HIV (space group P63/mmc); MACE-MPA-0 (machine-learned potential); Hill shear modulus: 5.58 GPa; Young's modulus (Voigt–Reuss–Hill average): 15.76 GPa; C11: 49.03 GPa; C12: 41.29 GPa; C13: 8.53 GPa; C33: 60.48 GPa
As5Ga2In3 (space group Cm), -2% biaxial strain in the (100) plane; MACE-MPA-0+D3(BJ) (machine-learned potential); energy difference ΔE with respect to the unstrained lattice: 6.492 meV per atom; mean in-plane stress σ∥ (positive = tensile): -2.009 GPa
BiI3 (space group C2/m); PBE+D3(BJ) (remark: without LO-TO splitting); highest optical phonon frequency at Γ: 137 cm^-1
MoO6W (space group P4cc), -2.25% biaxial strain in the (001) plane, other dimensions held; PBEsol (remark: doubtful); hole effective mass mh* harmonically averaged over directions: 1.126 m₀